Simulation summary

[r²SCAN on r²SCAN+rVV10 geometries] hydrogenated amorphous silicon nitride (SiN:H) with 20% H (modelled as Si44N62H26), one Ne atom, at one cell's bottleneck, in a ring of 8 Si and 8 N atoms, centred 1.87 Å from the nearest atom of the undisturbed glass, closest contact Ne to H 2.12 Å (remark: not checked against measurements; the glass is a bond-switching model; the barrier is only a lower bound for its path; the top is approximate, as no saddle converged): bottleneck energy of the easiest permeation path through the glass, relative to the permeant in vacuum = 1.27 eV, overall diffusion barrier along the optimal minimum-energy path (MEP) through the glass, referenced to the lowest-energy site = 1.15 eV
[r²SCAN on r²SCAN+rVV10 geometries] BPSG dielectric containing three boron and two phosphorus atoms per 14 silicon atoms (represented by Si28B6P4O75), one H2O molecule, at one cell's bottleneck, in a ring of 6 Si, 1 B, 1 P and 8 O atoms, centred 2.13 Å from the nearest atom of the undisturbed glass, closest contact H to O 1.77 Å (remark: not checked against measurements; the glass is a bond-switching model; a lower path may be missing): bottleneck energy of the easiest permeation path through the glass, relative to the permeant in vacuum = 0.17 eV, overall diffusion barrier along the optimal minimum-energy path (MEP) through the glass, referenced to the lowest-energy site = 0.96 eV
[PBE0-D3(BJ) on r²SCAN+rVV10 geometries] porous OSG low-k dielectric (SiCOH) with Si:CH3 = 3:2 (represented by Si27C18O45H54), one Cl2 molecule, at one cell's bottleneck, centred 2.9 Å from the nearest atom of the undisturbed glass, closest contact Cl to H 3.04 Å (remark: not checked against measurements; the glass is a bond-switching model; for the intact gas, which may also react with the glass; what the saddle joins is unconfirmed; one of the path's saddles is unconfirmed, so the barrier may be too low; the top is approximate, as no saddle converged): bottleneck energy of the easiest permeation path through the glass, relative to the permeant in vacuum = -0.28 eV, overall diffusion barrier along the optimal minimum-energy path (MEP) through the glass, referenced to the lowest-energy site = 0.13 eV
[r²SCAN+rVV10] a-SiO2 with OH:Si = 1:6 (Si36O75H6 cell), one triplet O2 molecule (remark: not checked against measurements; the glass is a bond-switching model; the search can miss sites where the gas takes an electron or reacts): median percolation barrier for permeation through 5 glass cells, each measured from the free gas = 0.68 eV, ZPE-corrected permeation barrier (highest point on the lowest-barrier path through the glass, relative to the free gas, median of 5 cells) = 0.71 eV, median diffusion barrier over 5 cells (highest point on the lowest-barrier path through the glass, relative to the lowest-energy site) = 1.00 eV, activation energy for diffusion with ZPE correction (peak of the most favourable route through the glass, measured from the lowest-energy site, median across 5 cells) = 1.01 eV
[PBE0-D3(BJ) on r²SCAN+rVV10 geometries] amorphous SiO2 of ordinary density, built by bond switching, one Ne atom (remark: the same calculation in r2SCAN+rVV10 missed its lab check on average over such films; the glass is a bond-switching model; in some cells the top is approximate, as no saddle converged): median percolation barrier for permeation through 5 glass cells, each measured from the free gas = 0.26 eV, median diffusion barrier over 5 cells (highest point on the lowest-barrier path through the glass, relative to the lowest-energy site) = 0.32 eV
[rev-vdW-DF2 on r²SCAN+rVV10 geometries] amorphous sp²-bonded BN, one Ar atom, at one cell's bottleneck, in a ring of 8 B and 8 N atoms, centred 1.28 Å from the nearest atom of the undisturbed glass, closest contact Ar to B 2.43 Å (remark: not checked against measurements; the glass is a bond-switching model; bonds of the glass change): bottleneck energy of the easiest permeation path through the glass, relative to the permeant in vacuum = 3.35 eV, overall diffusion barrier along the optimal minimum-energy path (MEP) through the glass, referenced to the lowest-energy site = 3.59 eV
[r²SCAN+rVV10] organosilica glass (SiCOH) with Si:CH3 = 3:1 (model composition Si30C10O55H30), one triplet O2 molecule, at one cell's bottleneck, centred 1.77 Å from the nearest atom of the undisturbed glass, closest contact O to H 2.37 Å (remark: not checked against measurements; the glass is a bond-switching model; the search can miss sites where the gas takes an electron or reacts): bottleneck energy of the easiest permeation path through the glass, relative to the permeant in vacuum = 0.20 eV, overall diffusion barrier along the optimal minimum-energy path (MEP) through the glass, referenced to the lowest-energy site = 0.45 eV, ZPE-corrected minus uncorrected permeation barrier = 0.04 eV
[rev-vdW-DF2 on r²SCAN+rVV10 geometries] organosilica glass (SiCOH) with equimolar CH3 and Si (model composition Si22C22O33H66), one HF molecule (remark: not checked against measurements; the glass is a bond-switching model; in some cells a lower path may be missing, or one of the path's saddles is unconfirmed, so the barrier may be too low, or the top is approximate, as no saddle converged): median percolation barrier for permeation through 5 glass cells, each measured from the free gas = -0.06 eV, median diffusion barrier over 5 cells (highest point on the lowest-barrier path through the glass, relative to the lowest-energy site) = 0.45 eV